Simulation summary

* a 6-atom Ag cluster on Mo(110), with half a layer of O in threefold hollows (2×1), lowest form found, unreacted with the surface: PBEsol (remark: the same calculation in r2SCAN+rVV10 missed its lab check; a larger cell may hold a lower, longer shape; rests on an intact structure that is metastable against reacting with the surface) energy to split into adsorbed clusters of 4 and 2 atoms -0.10 eV
* a 6-atom Mg cluster on α-cristobalite SiO2(101) with 2.4 OSiMe3 and 2.4 OH per nm², lowest form found, unreacted with the surface: rev-vdW-DF2 (remark: the same calculation in r2SCAN+rVV10 missed its lab check; may include a change of the surface itself; an atom lies within the surface; includes a change of depth between the clusters; rests on an intact structure that is metastable against reacting with the surface) energy to split into adsorbed clusters of 4 and 2 atoms 0.66 eV